HCl adsorbed on α-cristobalite SiO2(101) with 4.9 Si-H per nm² (coverage 0.61 per nm², intact) was studied in RPBE-D3//r2SCAN+rVV10 (remark: not checked against measurements), where its adsorption energy, defined as E(adsorbate/surface) − E(surface) − E(free adsorbate) equals -0.24 eV.